{"formula": "IrCo2Ni", "sg": "P4/mmm", "xc": "WC", "remark": "not the ground state", "density of states within about 0.2 eV of the Fermi energy [states/eV per atom]": 1.445, "mean Fermi velocity ⟨v_F⟩ [10⁵ m/s]": 2.689, "spin polarization ratio near the Fermi energy [%]": -33.44, "largest single-site spin moment (m_max) [Bohr magnetons]": 1.543}
{"formula": "Pt2Co2GeSi3", "sg": "Pm", "case": "+1.2% biaxial strain in the (001) plane", "xc": "PET-MAD-S 1.6 (machine-learned potential)", "strain-induced change in total energy [meV atom⁻¹]": 3.442, "average in-plane stress (tensile positive) [GPa]": 3.292}
{"formula": "Ga₂SeS", "sg": "No. 186", "xc": "PBE+D3(BJ)", "lattice parameter a [Å]": 3.680, "c lattice constant [Å]": 15.68, "crystallographic density D_x [g/cm^3]": 4.524, "average nearest-neighbor distance [Å]": 2.408, "minimum first-shell coordination distance d_min of Ga [Å]": 2.370, "maximum first-shell Ga–neighbour separation r_max [Å]": 2.449}
{"formula": "SnSSe", "case": "2D sheet", "xc": "r2SCAN", "remark": "without LO-TO splitting", "highest phonon wavenumber at q = 0 (without LO–TO splitting) [cm^-1]": 330}
{"formula": "HfV3Si4", "sg": "Pm", "xc": "r2SCAN", "remark": "doubtful: it includes the strain energy of another functional's geometry", "formation enthalpy [eV per atom]": -0.47}
{"formula": "ZrTaCN", "sg": "No. 156", "case": "(0001)-plane biaxial strain: -1.5%", "xc": "r2SCAN+rVV10", "density of states within about 0.2 eV of the Fermi energy [states/eV per atom]": 0.214, "mean Fermi velocity ⟨v_F⟩ [10⁵ m/s]": 5.450}
{"formula": "2H-WS2", "sg": "P63/mmc", "case": "at 0.5 GPa", "xc": "HSE06@PBE", "calculated minimum direct energy gap [eV]": 2.402, "experimental value": "WS2 (P63/mmc) at ambient pressure: smallest direct gap 2.0 eV (300 K, A exciton transition energy, exciton binding not added)"}
{"formula": "Sn2Ge2SeS2Te", "sg": "Pm", "case": "+1.6% uniaxial strain along [001], other dimensions held", "xc": "rev-vdW-DF2", "electron band mass [m_0]": 0.47}
{"formula": "rutile germanium(IV) oxide", "case": "applied [100]–[001] shear of +2.25%", "xc": "PET-MAD-S 1.6 (machine-learned potential)", "lowest ω_opt(Γ) (< 0 if imaginary) [cm^-1]": 167.8}
{"formula": "KLaRu₂O₆", "sg": "No. 44", "xc": "r2SCAN", "density of states within about 0.2 eV of the Fermi energy [states/eV per atom]": 0.257, "spin polarization ratio near the Fermi energy [%]": -99.21, "largest single-site spin moment (m_max) [Bohr magnetons]": 1.408}
{"formula": "CuNi₆Al", "sg": "No. 123", "xc": "PBE", "net magnetic moment μ [μB per atom]": 0.28}
{"formula": "Ba3HfTi2O9", "sg": "Pmm2", "xc": "r2SCAN", "formation enthalpy [eV per atom]": -3.54}